First-principles data

- orthorhombic K2Te3(310) surface (space group No. 62): r²SCAN+rVV10 surface energy σ 0.32 J m⁻²
- tetragonal Pd4Au3Zn (space group No. 123): r2SCAN meta-GGA formation enthalpy -0.24 eV atom⁻¹
- monoclinic Ir8SiAs23 (space group No. 6): r2SCAN meta-GGA magnetic moment per atom 0.00 μB per atom
- monoclinic Ti8O2N3 (space group No. 12), neutral vacancy on the N sublattice: r2SCAN meta-GGA change in total cell magnetization due to one vacancy 0.00 μ_B
- orthorhombic Y3GaO(010) surface (space group No. 63): r²SCAN+rVV10 work function 3.27 eV
- orthorhombic FeGaAl (space group No. 47): r2SCAN meta-GGA formation enthalpy -0.17 eV atom⁻¹
- orthorhombic CsNdZnTe3 (space group No. 63): r²SCAN+rVV10 shear modulus 13 GPa, Young's modulus E 31 GPa
- cubic Rb2Pb2Se3 (space group No. 199): r²SCAN+rVV10 donor level depth E_C − E_D (hydrogenic model) 81.7 meV, hydrogenic donor radius 9.3 angstrom, ε_static (point-charge screening) 9.7
- orthorhombic Na2PdS2 (space group No. 36): r2SCAN meta-GGA magnetic moment per atom 0.00 μB per atom
- tetragonal ScNiCu2 (space group No. 139): r2SCAN meta-GGA atomic volume 13.2 Å^3/atom
- monoclinic VI2Br (space group No. 12): r²SCAN+rVV10 (remark: the magnetic order is undecided) magnetic moment per atom 0.50 μB per atom
- Sr24CrHf3O32 (space group P4/mmm): r2SCAN meta-GGA atomic volume 17.2 Å^3/atom
- YMn2C2 (space group Fddd): r2SCAN meta-GGA magnetic moment per atom 0.00 μB per atom
- orthorhombic NaGa2Ge2 (space group No. 44): r²SCAN+rVV10 atomic volume 20.4 Å^3/atom
- monoclinic C6H5O4N2F (space group No. 14): r²SCAN+rVV10 energy of the self-trapped hole level above the valence band maximum 1.17 eV, self-trapping energy of the hole polaron 0.508 eV
- cubic Sr2MnZrO6 (space group No. 225): r²SCAN+U magnetic moment per atom 0.00 μB per atom
- orthorhombic Cs3AuSn4(110) surface (space group No. 59): r2SCAN meta-GGA (remark: may be polar) surface energy σ 0.23 J m⁻²
- InAlO2 (space group R-3m): DFT (PBEsol) formation enthalpy -2.21 eV atom⁻¹
- monoclinic Gd2Mo3O12: r²SCAN+U+rVV10 minimum energy separation to the next conduction band for states near the CBM 0.00 eV, electron effective mass in the lightest direction 1.64 m₀, effective electron mass m_n* in the direction of largest mass 6.10 m₀, magnitude of the exchange splitting of the conduction band edge 0.06 eV, vertical energy gap from the conduction band edge to the next band up 0.11 eV, smallest energy separation to the next band among states near the valence band maximum 0.00 eV
- FeSn15Te16 (space group Fmm2): r²SCAN+rVV10 computed E_gap 0.00 eV
- orthorhombic SmRhIn2(010) surface (space group No. 63): RPBE ΔE_H (RPBE) -0.06 eV, ΔE_S (RPBE) -2.01 eV, ΔE_H* − ΔE_S* (RPBE) 1.95 eV
- orthorhombic CuInSeS (space group No. 24): r2SCAN meta-GGA formation enthalpy -0.60 eV atom⁻¹
- tetragonal GdCuSb2 (space group No. 129): r²SCAN+rVV10 (remark: the magnetic order is undecided) maximum atomic magnetic moment μ_max 7.08 μ_B, net magnetization 0.00 T, absolute spin polarisation at the Fermi level 0.00 %, energy of the lowest non-ferromagnetic order relative to the ferromagnetic state -3 meV per magnetic atom
- monoclinic Ge2SiAs3(20-1) surface (space group No. 12): r²SCAN+rVV10 surface energy σ 0.16 J m⁻²